Computed values

DFT-r2SCAN predicts that GeHf₃SiTa (space group Aem2, no. 39) has a density of states within about 0.4 eV of the Fermi level of 0.385 states/eV per atom, a shear modulus (Hill average) of 113.9 GPa, a Young's modulus (Hill average) of 276.7 GPa, a Poisson's ratio (Hill average) of 0.214, a longitudinal speed of sound in a polycrystal of 5.007 km/s and a transverse speed of sound in a polycrystal of 3.019 km/s.

optPBE-vdW gives a neutral native antimony interstitial in CSb₂Ti₆ (space group P6̄2m, no. 189) (27-atom supercell, elemental reference states) (remark: doubtful: it includes the strain energy of another functional's geometry) a defect formation energy of 1.72 eV.